DFT results

Q: What does DFT-r2SCAN give for SrZnBiSb (I4/mmm)?
A: The formation energy is -0.64 eV/atom.